First-principles data

Within r2SCAN+rVV10, a surface W atom (bonded to 10 W, and to 2 C of the adsorbate; 0.1 Å above the adsorbate-free surface's top heavy atom) beside intact adsorbed hexafluoroacetylacetone (enol) on clean W(110) surface (adsorption density 0.88 nm⁻²) is found to have a shortest bond length W-W of 2.73 Å, a longest bond length W-W of 3.22 Å, a shortest bond length W-C (to the adsorbate) of 2.28 Å and a longest bond length W-C (to the adsorbate) of 2.57 Å.